Computed values

compound  space group  system  method  result  experimental value
ClCsFH  No. 46  -0.5% biaxial strain in the (010) plane  HSE06@PBE  calculated direct gap Eg,dir 6.650 eV  -
rutile O₂Ti  No. 136  -  r2SCAN+D3(BJ)  lowest zone-center optical phonon frequency (negative if imaginary) 87.00 cm^-1; orientationally averaged electronic relative permittivity εr,∞ 6.992; n∞ (orientational average) 2.644; Δn (ne − no) 0.221  electronic permittivity = 7.37 (rutile, weighted mean over directions), refractive index = 2.903 (rutile, at 589 nm, higher of two principal indices), size of the birefringence = 0.29 (rutile, at 589 nm)
silver iron oxide Ag₆FeO₄  No. 186  -  PBE+U  largest on-site spin moment 4.120 μ_B  -
GePdPtSiZr₂  No. 25  -  GGA-PBE  theoretical density 8.349 g/cc; avg. NN distance rNN 2.648 Å; unit-cell edge length a 4.340 Å; unit-cell edge length b 4.355 Å; cell parameter along the c axis 6.152 Å; average distance from the Zr site to its 4 nearest neighbors 2.663 Å  -